DFT results

| formula | system | functional | remark | oxygen-17 quadrupolar coupling C_Q [MHz] | ηQ |
|---|---|---|---|---|---|
| underdense amorphous InGaZnO4 of density 5.53 g/cm³ | O atom (bonded to 1 In and 2 Ga; 1.97 Å from the defect) at interstitial H (charge -1; as a hydroxyl; nearest metals Ga at 2.3 Å, Ga at 2.4 Å, Ga at 3.0 Å, Ga at 3.0 Å and Ga at 3.1 Å) | r2SCAN | such values missed their lab check; a learned potential made the glass; metals trap two of the electrons, and in HSE06 such forms are almost never as stable as charge +1; includes a lasting rearrangement of the glass | 4.39 | 0.60 |